* LaRh2B2N (space group I4/mmm), (100) surface, 3.9 Å film: PET-OMat-S (machine-learned potential) γ_surf 1.5 J m⁻²
* orthorhombic RbKS (space group Pnma), (1 1 0) face, 10.6 Å film: LDA (remark: doubtful: it includes the strain energy of another functional's geometry) γ_surf 0.4 J m⁻²